Simulation summary

- the gas-phase ligand exchange IrH2F4 + BH3 → IrH3F3 + BH2F: ωB97X-D3(BJ) (remark: a species has a lower, rearranged form; a species is a high-lying quartet, not what would really form) newly formed Ir–H bond distance in product 1 1.58 angstrom, first-product Mayer bond order for the newly created Ir–H bond 0.85, Hirshfeld charge q(Ir) in the first product 0.54 e
- formation of Ir(CO)4 and HCl from IrH(CO)4 and a free Cl atom via gas-phase abstraction: ωB97X-D3(BJ) length of the first reactant's iridium–hydrogen bond undergoing reaction 1.62 angstrom, Ir-H Mayer BO (reacting bond, reactant 1) 0.76, Ir Hirshfeld charge (first reactant) -0.02 e